With DFT (r2SCAN), we obtain for an O atom (bonded to 2 Ga and 1 Zn; 3.88 Å from the defect) at interstitial H (charge +1; as a hydroxyl; nearest metals Zn at 2.6 Å, In at 2.6 Å, In at 2.7 Å, Zn at 2.9 Å and Zn at 3.1 Å) in InGaZnO4 in a low-density amorphous state at 5.24 g/cm³ (remark: such values missed their lab check; a learned potential made the glass) a quadrupole coupling C_Q of ¹⁷O of 4.65 MHz and a field-gradient asymmetry η of 0.56.